Q: What does DFT-r2SCAN give for the (100) surface of NaLa2Al3Hf2O12 (I41/acd)?
A: The surface energy per unit area is 1.4 J m⁻².

Task: estimate the DFT-r2SCAN result for the (101) surface of La3NiBi (Pnma).
Answer: surface energy per unit area 0.8 J m⁻²